Calculated properties

With WC, we obtain for the (11-20) surface of KBiSSe (space group R3m) (thickness t = 10.4 Å) an ionization potential of 4.48 eV.

Calculations on the (11-20) surface of AuCoO2 (space group R-3m) (10.0 Å film) with r²SCAN+rVV10 yield a largest atomic spin magnetic moment of 2.627 μ_B.

Calculations on Ti3Zn2O (space group P4132) with DFT-HSE06 yield a N(E) within ~0.4 eV of EF of 0.649 states/eV per atom, a Voigt–Reuss–Hill shear modulus of 93.52 GPa, a Hill-averaged Young's modulus of 233.4 GPa, an elastic tensor component C11 of 285.2 GPa, an elastic tensor component C12 of 88.91 GPa and an elastic tensor component C44 of 90.57 GPa.

Calculations on the (110) surface of Pb2Sn2S3Se (space group P4mm) (thickness t = 5.9 Å) with DFT (LDA) yield an EA of 3.32 eV.

Calculations on a Pd atom occupying an Au lattice site (next to 4 Al and 9 Au) in Au7Al5 (space group C2/m) (1 in every 21 substituted) with DFT (LDA) (remark: doubtful: it includes the strain energy of another functional's geometry) yield a substitutional energy of -0.87 eV.

With DFT-r2SCAN, we obtain for Na substituting for Ni in NiSi2 (space group Fm-3m) (1 in 8) a substitutional energy of 5.06 eV.

With AM05+U, we obtain for Mn substituting for Ca in CaWO4 (space group I41/a) (25% Mn) a total magnetic moment per cell of 5 μ_B and a largest atomic spin magnetic moment of 4.681 μ_B.

Calculations on the neutral Sb vacancy in BaNi2SnSb (space group P4/nmm) (cell size N_atoms = 30) with DFT-PBEsol yield a N(E) within ~0.4 eV of EF of 0.610 states/eV per atom.

With DFT-HSE06, we obtain for a slab cut parallel to the (100) plane of TaWO4 (approximately 8 Å in thickness, {001}-oriented in the parent tetragonal frame, niobium in place of the outermost tantalum) a theoretical electronic band gap of 0.00 eV.

With DFT-r2SCAN, we obtain for the (010) surface of Cs2Cd2SPo2 (space group C2/m) (thickness t = 9.4 Å) a theoretical minimum vertical band gap of 1.892 eV.

Calculations on a neutral Au vacancy (4-fold site) in Sr3Mg2Au4Ga2 (space group P-3m1) (33-atom cell, from the pure elements) with DFT-PBEsol yield an E_f of 1.41 eV.

Calculations on the (110) surface of RhCoZnAl (space group F-43m) (thickness t = 8.2 Å) with HSE12s yield a N(E) within ~0.2 eV of EF of 0.317 states/eV per atom and a largest atomic spin magnetic moment of 1.952 μ_B.

With DFT-HSE06, we obtain for the (10-10) surface of ScPd4Ga2Al (space group R-3m) (thickness t = 6.3 Å) a theoretical electronic band gap of 0.00 eV.

Calculations on the (0001) surface of Ta4Mo (space group R-3m) (thickness t = 9.4 Å) with DFT-PBEsol yield a theoretical electronic band gap of 0.00 eV.

With r²SCAN+rVV10, we obtain for the (110) surface of MgIr4 (space group I4/m) (thickness t = 4.3 Å) a N(E) within ~0.2 eV of EF of 0.922 states/eV per atom.

Calculations on an Ag atom occupying a Pt lattice site in LaPtCu4 (space group P-6m2) (1 in every 6 substituted) with DFT (LDA) (remark: doubtful: it includes the strain energy of another functional's geometry) yield a substitutional energy of 1.50 eV.